Calculated properties

Compound & Symmetry & System & Theory & Remark & Result \\
\hline
Ga7BP8 & Pm & - & GLLB-SC & - & electron band mass 0.27 mₑ \\
In2Ga3P2As3 & Imm2 & -3% uniaxial strain along [001] & DFT-LDA & doubtful: the gap is so narrow that the bands may be inverted & harmonic mean of the directional hole effective masses 0.054 mₑ \\
Al5Rh4Ru & P4/m, no. 83 & - & r²SCAN & doubtful: it includes the strain energy of another functional's geometry & ΔEf -1.1 eV per atom \\
Pb2SiC & Cm, no. 8 & - & r²SCAN & - & atomic volume 22 Å^3/atom \\
AgIn2Au & Cmmm & - & PET-OMat-S (machine-learned potential) & - & lowest zone-centre optic mode frequency (negative when imaginary) -44.49 1/cm \\
TiGe & R-3m, no. 166 & - & DFT-LDA & doubtful: it includes the strain energy of another functional's geometry & ΔEf 0.3 eV per atom \\
ZrAl2BaO6 & R32, no. 155 & - & GGA-PBEsol & - & density 5.801 g cm⁻³; average nearest-neighbor distance 1.996 Å; a-axis lattice constant 5.349 Å; c 13.12 Å \\
Co4MnSbO8 & C2/m & - & r²SCAN & - & magnetic moment 0.3 μB/atom \\